formula & space group & system & functional & remark & result \\
\hline
monoclinic HfTiCo₃GeSi₃ & Pm & +4.5% shear strain between [010] and [001] & GGA-PBEsol & - & N(E) within ~0.2 eV of E$_{F}$ 0.619 states/eV per atom; energy difference ΔE with respect to the unstrained lattice 6.063 meV atom⁻¹; σ$_{shear}$ 3.276 GPa \\
Hg2CuTi-type Mn$_{2}$CoGe & - & -0.5% [001] uniaxial strain & SCAN & doubtful & N(E) within ~0.2 eV of E$_{F}$ 0.438 states/eV per atom; mean Fermi velocity ⟨v$_{F}$⟩ 2.836 10⁵ m/s; spin polarisation of the electronic states near the Fermi level 98.12 %; largest atomic spin magnetic moment 3.201 μB \\
HfNbSe4 & P2/m & - & GGA-PBE & - & N(E) within ~0.2 eV of E$_{F}$ 0.431 states/eV per atom \\
CuBiOTe & P4/nmm & +2% biaxial strain in the (100) plane & optB88-vdW & doubtful & N(E) within ~0.2 eV of E$_{F}$ 0.111 states/eV per atom \\